Calculated properties

| Compound | Space group | Functional | Result | lab value |
|---|---|---|---|---|
| Cs5Au2OI | Immm, orthorhombic | r2SCAN+rVV10 shifted to the HSE06 gap | refractive index in the long-wavelength limit 1.93; ε_inf 3.72; refractive index at 589 nm 2.05; optical birefringence (λ → ∞) 0.118; birefringence at a wavelength of 589 nm 0.194; direct absorption onset at α = 1 μm⁻¹ 2.75 eV | - |
| TiNiPd2Pt2 | Pmc21, orthorhombic | DFT (r2SCAN) | V/N 14.3 Å^3/atom | - |
| Ca2Cu3ZnGa4 | P-4m2 | DFT (r2SCAN) | ε′(633 nm) -14; imaginary part of the dielectric function at 633 nm 17 | - |
| MgTiO3 | I4/mcm, tetragonal | hybrid DFT (HSE06) | computed band gap Eg 3.75 eV | MgTiO3 (geikielite, R-3): band gap = 3.7 eV |